Calculated properties

A neutral C monovacancy (V_C) (next to 3 Nb and 3 Zr) in ZrNb3C2N2 [P3m1] (32-site supercell) was studied in DFT-PBEsol, where its N(E) within ~0.4 eV of E_F equals 0.391 states/eV per atom.
Within DFT-PBE, a neutral Al-on-Ag antisite defect (Al_Ag) in AgAl3 [Cmmm] (32-site supercell) is found to have a N(E) within ~0.4 eV of E_F of 0.359 states/eV per atom.
L12 AgAu3 [Pm-3m] was studied in DFT-r2SCAN, where its N(E) within ~0.4 eV of E_F equals 0.256 states/eV per atom.
A neutral N monovacancy (V_N) in triiron nitride [P6_322] (24-site supercell) was studied in DFT-PBEsol, where its N(E) within ~0.4 eV of E_F equals 0.962 states/eV per atom, its spin polarization P close to the Fermi level equals -30.68 %, its M_tot per cell equals 35.62 Bohr magnetons and its max. atomic spin moment m_s equals 2.354 Bohr magnetons.